Computed values

Within PBE, Sn₂Ge₅C in P3m1, trigonal is found to have a Debye temperature from elastic wave velocities of 305.6 K.

GaAl4P5 in Imm2 was studied in GFN1-xTB (tight binding), where its Debye temperature from elastic wave velocities equals 454.2 K.

Within r²SCAN, CoPtAl₂ in Fm-3m, cubic is found to have a Debye temperature from elastic wave velocities of 432.8 K.

CsCl-type LiPd in Pm-3m, cubic was studied in SevenNet-l3i5 (machine-learned potential), where its Debye temperature from elastic wave velocities equals 236.4 K.